First-principles data

crystal & symmetry & system & functional & remark & result \\
\hline
ZrNbN & P4/nmm & (110) surface, 9.3 Å film & r2SCAN meta-GGA & - & average distance from each atom to its closest neighbor 2.175 Å; height difference between the highest and lowest nuclei in the film 7.193 Å; closest atom–atom distance 2.123 Å \\
ordered AlAs₀.₂Sb₀.₈ (100) surface & Imm2 & 4.3 Å film & HSE06 hybrid DFT & - & average distance from each atom to its closest neighbor 2.530 Å; height difference between the highest and lowest nuclei in the film 2.953 Å; closest atom–atom distance 2.392 Å \\
CoCr₂Se₄ (001) surface & C2/m & 5.4 Å film & GGA-PBEsol & doubtful: the cells may differ in a second way, such as a distortion that only some of them made, so their differences needn't come from the stated change & average distance from each atom to its closest neighbor 2.283 Å; closest atom–atom distance 2.224 Å \\
La2NiGa6 & Fm-3m & (111) surface, 5.1 Å film & r2SCAN meta-GGA & - & average distance from each atom to its closest neighbor 2.599 Å; height difference between the highest and lowest nuclei in the film 3.558 Å; closest atom–atom distance 2.417 Å \\
Fe₂Al (001) surface & I4₁/amd & 22.3 Å film & GGA-PBEsol & - & average distance from each atom to its closest neighbor 2.503 Å; height difference between the highest and lowest nuclei in the film 20.34 Å; closest atom–atom distance 2.445 Å \\
Mn₄RhCo₃ (100) surface & I4/mmm & 10.1 Å film & r2SCAN meta-GGA & - & average distance from each atom to its closest neighbor 2.481 Å; height difference between the highest and lowest nuclei in the film 8.349 Å; closest atom–atom distance 2.443 Å \\
Hf₂Se₃ (010) surface & P2₁/m & 11.0 Å film & r2SCAN meta-GGA & - & average distance from each atom to its closest neighbor 2.596 Å; height difference between the highest and lowest nuclei in the film 10.24 Å; closest atom–atom distance 2.496 Å \\
Ca₂AgIn & - & (100)-oriented slab, about 10 Å thick ({110} on the underlying cubic axes), with La for the outermost Ca & GGA-PBEsol & - & average distance from each atom to its closest neighbor 3.141 Å; thickness d from the bottommost to the topmost atom 8.498 Å; nearest-neighbour distance from a substitution site to the rest of the slab 3.213 Å \\
GaSbSeTe₂ & Cm & - & rev-vdW-DF2 & - & average distance from each atom to its closest neighbor 2.679 Å; avg. distance from Ga to its 6 NNs 3.172 Å \\
FrPbCO3F & P-6m2 & (11-20) surface, 5.4 Å film & HSE06 hybrid DFT & - & average distance from each atom to its closest neighbor 1.853 Å; height difference between the highest and lowest nuclei in the film 4.581 Å; closest atom–atom distance 1.256 Å \\
Ca₂Cu₂Ga & - & (100)-oriented slab, about 8 Å thick, with Mg for the outermost Ca & GGA-PBEsol & - & average distance from each atom to its closest neighbor 2.616 Å; thickness d from the bottommost to the topmost atom 6.210 Å; nearest-neighbour distance from a substitution site to the rest of the slab 2.774 Å \\
CaCu4Zn4 & I4/m & (100) surface, 8.2 Å film & r2SCAN meta-GGA & - & average distance from each atom to its closest neighbor 2.514 Å; height difference between the highest and lowest nuclei in the film 6.936 Å; closest atom–atom distance 2.393 Å \\
MgLa₂ (110) surface & P4/mmm & 7.9 Å film & r2SCAN meta-GGA & - & average distance from each atom to its closest neighbor 3.373 Å; height difference between the highest and lowest nuclei in the film 5.549 Å; closest atom–atom distance 3.310 Å \\
Ti₅Se₄ (001) surface & I4/m & 6.9 Å film & r2SCAN meta-GGA & - & average distance from each atom to its closest neighbor 2.527 Å; height difference between the highest and lowest nuclei in the film 5.605 Å; closest atom–atom distance 2.473 Å \\
RhPt2Cu8 & C2/m & (100) surface, 12.7 Å film & r2SCAN meta-GGA & - & average distance from each atom to its closest neighbor 2.524 Å; height difference between the highest and lowest nuclei in the film 11.78 Å; closest atom–atom distance 2.490 Å \\
BaAgInP₂ (100) surface & C2/m & 12.9 Å film & HSE06 hybrid DFT & - & average distance from each atom to its closest neighbor 2.678 Å; height difference between the highest and lowest nuclei in the film 10.46 Å; closest atom–atom distance 2.538 Å \\
Au5AgZn4 & P4/mmm & (110) surface, 4.3 Å film & r2SCAN meta-GGA & - & average distance from each atom to its closest neighbor 2.629 Å; height difference between the highest and lowest nuclei in the film 2.761 Å; closest atom–atom distance 2.612 Å \\
Fe₂Rh₂Pt₅ (010) surface & Fmmm & 11.4 Å film & r2SCAN meta-GGA & - & average distance from each atom to its closest neighbor 2.627 Å; height difference between the highest and lowest nuclei in the film 9.345 Å; closest atom–atom distance 2.578 Å \\
Hf₅MnRh₄ (110) surface & P4/mmm & 9.0 Å film & r2SCAN meta-GGA & - & average distance from each atom to its closest neighbor 2.688 Å; height difference between the highest and lowest nuclei in the film 7.122 Å; closest atom–atom distance 2.603 Å \\
Co₂AgCu (100) surface & I4/mmm & 3.6 Å film & r2SCAN meta-GGA & - & average distance from each atom to its closest neighbor 2.397 Å; height difference between the highest and lowest nuclei in the film 2.719 Å; closest atom–atom distance 2.251 Å \\
CsNaZnS₂ & - & (001)-oriented slab, about 8 Å thick (on the ordered crystal's own axes), with O for the outermost S & GGA-PBEsol & - & average distance from each atom to its closest neighbor 2.296 Å; thickness d from the bottommost to the topmost atom 5.734 Å; nearest-neighbour distance from a substitution site to the rest of the slab 1.811 Å \\
YbPtGe (001) surface & Pnma & 3.7 Å film & r2SCAN meta-GGA & - & average distance from each atom to its closest neighbor 2.667 Å; height difference between the highest and lowest nuclei in the film 2.434 Å; closest atom–atom distance 2.501 Å \\
Ba₄Mg₃Ag (110) surface & P4/mmm & 5.9 Å film & r2SCAN meta-GGA & - & average distance from each atom to its closest neighbor 3.454 Å; height difference between the highest and lowest nuclei in the film 3.652 Å; closest atom–atom distance 3.311 Å \\
MgCo₅Ga₄ (110) surface & P4/mmm & 6.1 Å film & GGA-PBEsol & - & average distance from each atom to its closest neighbor 2.416 Å; height difference between the highest and lowest nuclei in the film 4.491 Å; closest atom–atom distance 2.294 Å \\
RuIr₅Ga₄ (101) surface & P4/mmm & 11.2 Å film & r2SCAN meta-GGA & - & average distance from each atom to its closest neighbor 2.508 Å; height difference between the highest and lowest nuclei in the film 10.66 Å; closest atom–atom distance 2.425 Å \\
Sc₃TaNb₂C₆ (010) surface & C2/m & 4.8 Å film & r2SCAN meta-GGA & - & average distance from each atom to its closest neighbor 2.172 Å; height difference between the highest and lowest nuclei in the film 3.139 Å; closest atom–atom distance 2.129 Å \\
Ti₂RuAu (110) surface & P4/mmm & 4.3 Å film & r2SCAN meta-GGA & - & average distance from each atom to its closest neighbor 2.524 Å; height difference between the highest and lowest nuclei in the film 2.067 Å; closest atom–atom distance 2.446 Å \\
SrPt₂SnAs (010) surface & P2₁/m & 8.9 Å film & r2SCAN meta-GGA & - & average distance from each atom to its closest neighbor 2.660 Å; height difference between the highest and lowest nuclei in the film 7.254 Å; closest atom–atom distance 2.459 Å \\
Ta₂VFe₃ (101̄0) surface & P6₃/mmc & 12.6 Å film & GGA-PBEsol & - & average distance from each atom to its closest neighbor 2.454 Å; height difference between the highest and lowest nuclei in the film 11.29 Å; closest atom–atom distance 2.213 Å \\
ordered NbW₀.₅Mo₀.₅C₂ (112̄0) surface & P3m1 & 5.9 Å film & r2SCAN meta-GGA & - & average distance from each atom to its closest neighbor 2.089 Å; height difference between the highest and lowest nuclei in the film 4.457 Å; closest atom–atom distance 2.007 Å \\
Ca₂Mn₂P₂N (010) surface & C2/m & 3.7 Å film & GGA-PBEsol & - & average distance from each atom to its closest neighbor 2.037 Å; height difference between the highest and lowest nuclei in the film 1.941 Å; closest atom–atom distance 1.709 Å \\
CaAg₂S₂ (112̄0) surface & P3̄m1 & 10.3 Å film & HSE06 hybrid DFT & - & average distance from each atom to its closest neighbor 2.620 Å; height difference between the highest and lowest nuclei in the film 8.505 Å; closest atom–atom distance 2.552 Å \\